DFT results

crystal	symmetry	case	method	remark	result
hexagonal Co3Rh	P-6m2, no. 187	cell parameters taken from FeCo3	MVS	-	DOS near EF (about ±0.2 eV) 0.762 states/eV per atom; average vF 4.108 10⁵ m/s; spin polarization P close to the Fermi level -62.92 %; max. atomic spin moment ms 1.874 μ_B
orthorhombic AgCsO2	Cmcm, no. 63	-	r2SCAN	-	theoretical density 4.684 g/cm³; average nearest-neighbor distance 2.243 Å; lattice parameter along the a axis 5.082 Å; length of lattice vector b 12.74 Å; c-axis length 5.972 Å; mean distance d_avg of the 6 nearest atoms from the Cs site 3.090 Å
trigonal GaIn6N8Sc	P3m1, no. 156	-	SOGGA11-X	-	calculated minimum vertical band gap 3.007 eV; median photon energy of the optical transitions 8.629 eV
tetragonal MoRh	P4/mmm, no. 123	-1.6% equibiaxial strain in (001)	PET-OMat-S (machine-learned potential)	-	volume 14.5 Å³ per atom
C4H6Cl10Si4	P-1	at 8 GPa	rVV10	without LO-TO splitting	top zone-centre optical mode 3050 cm-1
trigonal Ca6F6O2S	P-31m, no. 162	-	r²SCAN+D3(BJ)-ATM	-	average electron effective mass 0.56 m0
tetragonal CeIn3Y2	P4/mmm, no. 123	-	PET-OMat-S (machine-learned potential)	-	lowest Γ-point phonon frequency excluding acoustic modes (imaginary reported as negative) 57.77 cm-1
tetragonal Hg2SeTe	I-42m, no. 121	-	r2SCAN	-	theoretical density 7.764 g/cm³; average nearest-neighbor distance 2.720 Å; lattice parameter along the a axis 6.397 Å; c-axis length 25.41 Å
DyRu2BP	Cmcm	-	HSE06	-	calculated E_gap 0.00 eV
orthorhombic Cd2Hg2SSe2Te	Amm2, no. 38	-	Stillinger-Weber (force field)	-	bulk modulus K 52 GPa
tetragonal Ga2NSn2Y2	I4/mmm, no. 139	-	r2SCAN	-	volume 21.5 Å³ per atom
hexagonal SSeSn	P6_3mc, no. 186	-	rev-vdW-DF2	-	ΔHf -0.41 eV/atom
orthorhombic Co4GeMn3	Cmcm, no. 63	-	PBEsol	doubtful: it relaxed to a cell whose proportions differ from the given one's by over 8%	DOS near EF (about ±0.4 eV) 0.564 states/eV per atom; spin polarization P close to the Fermi level 75.52 %; max. atomic spin moment ms 2.914 μ_B; energy relative to the I4/mmm ordering 2.439 meV atom⁻¹
tetragonal Ga4Mn2Sc	I4/mmm, no. 139	-	r2SCAN	-	C13 20.90 GPa; C33 143.5 GPa; C44 40.73 GPa; max. atomic spin moment ms 3.344 μ_B; VRH Poisson's ratio 0.199; longitudinal acoustic velocity (polycrystalline average) 4.747 km s⁻¹
orthorhombic Mn2SeTe	Pmmn, no. 59	+3% equibiaxial strain in (001)	HSE06	not the ground state	max. atomic spin moment ms 4.579 μ_B
Na2MoF6	P-31m	+1.5% biaxial strain in the (10-10) plane, other dimensions held	r2SCAN	-	magnetic moment 0.22 μB/atom